- wurtzite GaN in #186, B$_{N}$ center, net charge: -1, unpaired electrons: 1: r2SCAN nearest-neighbor B–Ga distance 1.98 Å, B–Ga stretching force constant for the nearest Ga atom 10.8 eV/Å², B–Ga distance (2nd to 3rd nearest Ga atoms) 1.98 Å, radial force constant k$_{r}$ between B and each of the 2nd to 3rd closest neighbouring Ga atoms 9.8 eV/Å², B–Ga distance (4th nearest Ga atom) 2.01 Å, B–Ga stretching force constant for the 4th nearest Ga atom 8.0 eV/Å²